Computed values

We ran DFT (r2SCAN) on the (10-10) surface of 2H-aluminium phosphide (6.7 Å film) and found that its ionization energy is 5.99 eV.
When the (100) surface of Li2MgZrO4 (space group I-4m2) (8.4 Å film) is calculated with DFT (PBEsol), the ionization energy is 5.36 eV.
We ran rev-vdW-DF2 on a two-dimensional (2D) nanosheet of CdCl2-type cobalt dichloride (space group #166) (4 layers) and found that its ionization energy is 6.38 eV.
When a two-dimensional (2D) nanosheet of BiI3-type iron(III) chloride (1 layer) is calculated with rVV10 (remark: not the ground state), the ionization energy is 7.26 eV.
When the (001) surface of ordered Si0.5Ge0.5 (space group #15) (13.9 Å film, hydrogen-capped) is calculated with DFT (PBEsol), the ionization energy is 4.71 eV.
We ran PBE+D3(BJ) on the (11-20) surface of ordered InP0.5As0.5 (space group #156) (10.7 Å film) and found that its ionization energy is 5.13 eV.
When the (10-10) surface of In3AlGa2P3As3 (space group P31m) (18.5 Å film) is calculated with DFT (r2SCAN), the ionization energy is 5.01 eV.
When the (110) surface of LuNaSSe (space group I41md) (11.9 Å film) is calculated with DFT (PBE), the ionization energy is 4.97 eV.
When the (11-20) surface of ordered In0.4Ga0.4Al0.2P (space group #160) (6.0 Å film) is calculated with DFT (PBEsol), the ionization energy is 5.40 eV.
As measured, InAs (F-43m) has an ionisation energy of 5.3 eV (photoemission threshold). We ran DFT (PBEsol) on the (10-10) surface of wurtzite indium(III) arsenide (7.4 Å film) and found that its ionization energy is 4.92 eV.
We ran DFT (r2SCAN) on the (11-20) surface of ordered AlP0.5As0.5 (space group #160) (7.9 Å film) and found that its ionization energy is 5.85 eV.
We ran HSE03 on the (101) surface of Mg4SiGe (space group P4/mmm) (10.9 Å film) and found that its ionization energy is 3.40 eV.